First-principles data

Compound & Case & Theory & Shortest interfacial Si–Co bond, adsorbate Si to surface Co [Å] & Shortest bond from adsorbate Si to surface Si [Å] & Cl-Si bond length of the adsorbed species [Å] & Si-H bond length of the adsorbed species [Å] \\
\hline
SiHCl2 on the Si-terminated CoSi2(111) surface bearing 0.7 1,4-diisopropyl-1,4-diazabutadiene ligands per nm² & 1.49 nm² cell, iPr-dad: 1,4-diisopropyl-1,4-diazabutadiene & rev-vdW-DF2 & 2.29 & 2.84 & 2.13 & 1.50 \\